At the r2SCAN meta-GGA level, CsCl-type MgRh (Pm-3m, cubic) shows a bulk modulus of 129 GPa.
At the r2SCAN meta-GGA level, tetragonal LiPdSn4 (I4/mcm, tetragonal) shows a bulk modulus of 57 GPa.
At the r2SCAN meta-GGA level, Sc2IrGe2 (C2/m) shows a bulk modulus of 120 GPa.
At the r2SCAN meta-GGA level, monoclinic Cu2HgS2 (P2_1/c, monoclinic) shows a bulk modulus of 78 GPa.
At the DFT (PBE) level, hexagonal GdPd2Al3 (P6/mmm, hexagonal) shows a bulk modulus of 111 GPa.
At the r2SCAN meta-GGA level, tetragonal ordered W0.5Mo0.5Pt (P4/mmm, tetragonal) shows a bulk modulus of 307 GPa.
At the DFT (PBE) level, hP6-tungsten diboride shows a bulk modulus of 311 GPa.
According to r2SCAN meta-GGA, Nd2ZnGa (P4/mmm) has a bulk modulus of 58 GPa.
According to r2SCAN+rVV10, orthorhombic NaPd2AlO6 (Cmcm, orthorhombic) has a bulk modulus of 72 GPa.
According to r2SCAN+U, Mn2(SO4)3 (P21/c) has a bulk modulus of 58 GPa.
According to r2SCAN meta-GGA, CaAl2O4 (Cmcm) has a bulk modulus of 199 GPa.
At the r2SCAN+rVV10 level, hexagonal CaGaSn (P6_3/mmc, hexagonal) shows a bulk modulus of 49 GPa.